{"compound": "Ba2BiSbO6", "space_group": "R-3", "system": "+2% biaxial strain in the (0001) plane", "method": "HSE06 hybrid DFT", "calculated band gap [eV]": 2.85}
{"compound": "Li3Ti3Ir3SnSi2", "space_group": "Imm2", "system": "+2.25% (100) biaxial strain, out-of-plane dimension fixed", "method": "HSE06 hybrid DFT", "calculated smallest direct gap [eV]": 1.825, "energy relative to the unstrained cell [meV/atom]": 17.69, "mean in-plane stress, positive in tension [GPa]": 8.614}
{"compound": "AlS", "space_group": "P63/mmc", "method": "PET-OMat-S+D3(BJ) (machine-learned potential)", "lowest optical phonon at the zone centre (negative if imaginary) [cm⁻¹]": 30.63}
{"compound": "Mg3TaRh4", "space_group": "R-3m", "method": "rMS-RPBEl", "density of states within about 0.2 eV of the Fermi level [states/eV per atom]": 0.304}
{"compound": "Fr4Na4Te3Se", "space_group": "I4mm", "system": "+1% uniaxial strain along [110]", "method": "HSE06 hybrid DFT", "remark": "without LO-TO splitting", "highest zone-center phonon frequency [cm⁻¹]": 180}
{"compound": "Hf3TiN4Br4", "space_group": "Pm", "method": "MGGAC", "hole mass (harmonic mean over directions) [m_e]": 1.069}
{"compound": "TiRhNi2", "space_group": "I4/mmm", "system": "under 4.5 GPa pressure", "method": "r2SCAN-L", "net magnetic moment [μB per atom]": 0.23}
{"compound": "La2AuCu", "space_group": "Fm-3m", "method": "BEEF-vdW", "lowest optical phonon at the zone centre (negative if imaginary) [cm⁻¹]": 60.00}
{"compound": "Cs2SrSn2Se2S2", "space_group": "C2/m", "method": "DFT-LDA", "calculated band gap [eV]": 0.98}
{"compound": "InGa2AlSb4", "space_group": "R3m", "method": "DFT-LDA", "volume [Å³ per atom]": 29.4}
{"compound": "La2PdGa", "space_group": "Amm2", "method": "SevenNet-l3i5 (machine-learned potential)", "remark": "doubtful: it relaxed to a cell whose proportions differ from the given one's by over 8%", "lowest optical phonon at the zone centre (negative if imaginary) [cm⁻¹]": 52.48}
{"compound": "BaCdS2O8", "space_group": "R-3", "method": "SCAN+rVV10", "formation energy [eV per atom]": -2.12}
{"compound": "Ga2SSe2", "space_group": "Imm2", "method": "r2SCAN meta-GGA", "volume [Å³ per atom]": 24.3}
{"compound": "TiNbRu3Al", "space_group": "Amm2", "method": "HSE06 hybrid DFT", "formation energy [eV per atom]": -0.90}
{"compound": "In5SnBiSb2Te", "space_group": "P1", "method": "GGA-PBEsol", "shear modulus (Hill average) [GPa]": 17.21, "Young's modulus (Hill average) [GPa]": 44.87, "highest zone-centre vibration of the computed cell [cm⁻¹]": 183.3, "energy of mixing from In5SnSb3Te and In5SnBi3Te in the P1 structure [meV/atom]": 0.803, "Poisson's ratio (Hill average)": 0.304, "longitudinal speed of sound in a polycrystal [km/s]": 3.215}
{"compound": "Y2ScInN4", "space_group": "Cmmm", "method": "GGA-PBEsol", "volume [Å³ per atom]": 13.2}